Simulation summary

- the reaction NH3* → NH2* + H* on Rh(111) precovered with 6.0 N per nm², 1.01 nm² cell: r²SCAN+rVV10//rev-vdW-DF2 (remark: the same calculation in rev-vdW-DF2 missed its lab check on clean surfaces' barriers; the layer rearranges into a lower form than its reference; the layer has a lower arrangement that the search missed; the slab's lower magnetic state isn't used) E_a,rev (from separately adsorbed products) 1.16 eV